crystal & space group & method & remark & E$_{mix}$ (ref. La$_2$ZnAs$_4$ and La$_2$CdAs$_4$, both P$\bar{4}$m2) [meV atom⁻¹] \\
\hline
ordered La$_2$Zn$_{0.5}$Cd$_{0.5}$As$_4$ & I$\bar{4}$2m & DFT (PBEsol) & doubtful: the cell and its end members may not have kept one structure & 9.021 \\